| Formula | Case | Functional | Remark | Result |
|---|---|---|---|---|
| 2H-WS2:Os (P63/mmc, [Os] = 7.7×10²⁰ cm⁻³, 4.17% of W sites) | bulk layered crystal, periodic array of neutral dopants, at the undoped r2SCAN+rVV10 lattice, site symmetry mm2, no spin-orbit coupling | r2SCAN on r2SCAN+rVV10 geometries | not checked against measurements | shift on doping of the fourth-lowest level into which the conduction band edge splits 0.029 eV; spectral weight of the fourth-lowest level into which the conduction band edge splits 18 %; shift on doping of the fifth-lowest level into which the conduction band edge splits 0.332 eV; spectral weight of the fifth-lowest level into which the conduction band edge splits 9 % |
| unsupported ultrathin film of rutile-phase SnO2 (P42/mnm) consisting of 6 cation planes parallel to (100) | 2×1 cell, with 3 HF taken up on each face per 30 Å² cell | PBEsol on r2SCAN+rVV10 geometries | not checked against measurements | surface energy (mean of both faces, relative to the crystal and free HF at 0 K) -0.79 J/m2; energy relative to the bulk rutile (P42/mnm) phase and free HF at 0 K -249.4 meV per cation; energy change from the bare film (per HF taken up, negative if favorable) -1.300 eV |
| zincite (ZnO) | v_O-In_Zn complex, in its lowest form at each charge | hybrid DFT (HSE06) | the pair may not be bound; its two charges lie on unlike sites or axes; not checked against measurements | transition level above the valence band top at a hydrostatic volume change of -1.5% (+3/+1) 0.653 eV; transition level above the valence band top at a hydrostatic volume change of +1.5% (+3/+1) 0.960 eV; transition level above the valence band top at -2% biaxial strain in the (001) plane (+3/+1) 0.508 eV; transition level above the valence band top at +2% biaxial strain in the (001) plane (+3/+1) 1.120 eV; transition level above the valence band top at -1% strain under uniaxial stress along [100] in the most favourable orientation (+3/+1) 0.750 eV; transition level above the valence band top at +1% strain under uniaxial stress along [100] in the most favourable orientation (+3/+1) 0.834 eV |
| α-As2Te3 | Ni_As, on the 4i site with 6 Te neighbours at a mean 2.88 Å | r2SCAN+rVV10 with HSE06 band edges | spin-orbit coupling matters here, and is left out; less sure for a partly filled d or f shell; a charge may not be stable; this method missed its lab check | transition level above valence band (+1/0) 0.31 eV; transition level below conduction band (+1/0) 0.45 eV; transition level above valence band (0/-1) 0.43 eV; transition level below conduction band (0/-1) 0.33 eV |
| gas-phase dissociative electron attachment e⁻ + Co(acac)(C4H6) → Co(C4H6) + acac⁻ | acac: acetylacetonato, ligand: butadiene | r2SCAN-D4//ωB97X-D3(BJ) | not checked against measurements; a ground state's spin is unsure | thermochemical threshold energy at 0 K 1.79 eV |
| substrate-free film with 7 layers of cations cut parallel to (010) from a theta-phase Al2O3 crystal (C2/m) | indexed on a 11.8 × 2.9 × 5.6 Å cell, bare | r2SCAN+rVV10 | this method missed its lab check | change from the bulk in the spacing between cation layers 1 and 2 (counted from the surface, mean of both faces) 13.7 %; change from the bulk in the spacing between cation layers 2 and 3 (counted from the surface, mean of both faces) -3.0 %; change from the bulk in the spacing between cation layers 3 and 4 (counted from the surface, mean of both faces) 1.0 % |
| hydroxylated monoclinic HfO2(-111), with 2.3 terminal OH, 2.3 bridging OH and 2.3 H2O per nm² | reaction O-H* + GaMe3 → O-GaMe2* + CH4 (first ligand exchange), 1.31 nm² cell | transition-state theory on rev-vdW-DF2//r2SCAN+rVV10 | r2SCAN+rVV10 missed its lab check on barriers | log10 of the rate of crossing the barrier in s⁻¹ (from the gas at 1 Torr, per free site, 100 °C) 2.4; log10 of the rate of crossing the barrier in s⁻¹ (from the gas at 1 Torr, per free site, 200 °C) 1.9; log10 of the rate of crossing the barrier in s⁻¹ (from the gas at 1 Torr, per free site, 300 °C) 1.5; log10 of the rate of crossing the barrier in s⁻¹ (from the gas at 1 Torr, per free site, 400 °C) 1.3 |
| Al on Ga's site with added H near the interface of amorphous Al2O3 on β-Ga2O3(-201) | 7.0 Å into the β-Ga2O3 from interface 1 | hybrid DFT (HSE06) | one site in one model; shallow levels aren't counted; its depth differs with its charge | stable charge across the gap of β-Ga2O3 1 e |